Within HISS, the (100) facet of Fe$_{2}$La$_{3}$N$_{3}$P$_{2}$ (space group I4/mmm) (5.6 Å film) is found to have a calculated band-gap energy of 0.00 eV.
The (001) surface of VW4Si10 (space group Fmmm) (11.3 Å film) was studied in r²SCAN, where its calculated band-gap energy equals 0.00 eV.
Within PBEsol+DMFT, a (0001) thin film of AuPt$_{2}$ (about 14 Å thick ({111} on the underlying cubic axes), with Pd for the outermost Pt) is found to have a calculated band-gap energy of 0.00 eV.
Within HSE06, the (100) facet of beta-CrRbCl$_{3}$ (6.0 Å film) (remark: not the ground state) is found to have a calculated band-gap energy of 3.12 eV.
Within HSE06, Al$_{2}$In$_{3}$P$_{4}$As (space group C2) is found to have a calculated band-gap energy of 2.17 eV.
The (100) facet of SnMg$_{2}$SiP$_{4}$ (space group I$\bar{4}$) (14.5 Å film) was studied in HSE06, where its calculated band-gap energy equals 1.69 eV.
The (10-10) surface of Ba2SrS3 (space group P-3m1) (7.6 Å film) was studied in HSEsol, where its calculated band-gap energy equals 3.04 eV.
Within LDA, a (010) film of Ca2MnO4 (about 14 Å thick (on the ordered crystal's own axes), with Pb for the outermost Ca) is found to have a calculated band-gap energy of 0.76 eV.